At the PBE level, cesium hexabromostannate(IV) (Cs2SnBr6) (Fm-3m) (in the Cs2SnI6 lattice) shows a mean distance to the nearest neighbour of 3.023 Å and a mean distance from the Br site to its first shell of neighbours of 2.667 Å. At the PET-OMat-S (machine-learned potential) level, Ti3WSi8 (Amm2) shows a shear modulus (Hill average) of 82.68 GPa, a Young's modulus (Hill average) of 207.1 GPa, a Poisson's ratio (Hill average) of 0.253, a longitudinal speed of sound in a polycrystal of 6.840 km/s, a transverse speed of sound in a polycrystal of 3.936 km/s and an elastic Debye temperature of 535.9 K.